First-principles data

Within HSE06 hybrid DFT, Si substituting for B in h-BN [P6$_{3}$/mmc] (at the measured lattice, charge 0, spin 1/2, about C3v symmetry, nucleus: B with 3 N at 1.45 Å, 3.28 Å from the atom with the most spin, mean of 3 alike) (remark: in a test radical the isotropic part was over 25% off the all-electron value) is found to have an isotropic component of the boron-11 hyperfine interaction of -1.28 MHz and an axial part b of the boron-11 hyperfine tensor (where A∥ = a + 2b) of 1.00 MHz.